r2SCAN meta-GGA run on MoSi2 in I4/mmm, S trapped at a vacancy of Mo, S next to 5 Si (remark: not checked against measurements) finished: binding energy of interstitial S to the vacancy (positive if they attract, without zero-point energy) = 4.77 eV, binding energy of interstitial S to the vacancy (positive if they attract, with zero-point energy) = 4.79 eV